Formula	Space group	System	Method	Remark	Result
InCuF₄	R3̄m, rhombohedral	-	PBE+U	-	largest spin moment on one atom 0.000 μB
O3-sodium chromite	R3̄m, rhombohedral	-2% uniaxial strain along [1-100]	DFT-LDA	not the ground state	largest spin moment on one atom 2.993 μB; energy relative to the unstrained cell 3.536 meV/atom; uniaxial stress, positive in tension -5.817 GPa